Simulation summary

We ran DFT (PBEsol) on L12 Co3V and found that its density of states within about 0.4 eV of the Fermi level is 1.000 states/eV per atom.
When an I-on-Te substitution (site 3 of 4) in SnHfTe4 [#156] (1 in 16) is calculated with rev-vdW-DF2, the substitution energy is -0.44 eV.
We ran PET-OMat-S (machine-learned potential) on a Zn-on-Ni substitution in NiTi3 [#223] (1 in 8) and found that its substitution energy is 0.46 eV.
We ran HISS on a (11-20) slab of Ag2SrTe2 [#164] (13.9 Å film) and found that its computed smallest direct gap is 2.224 eV.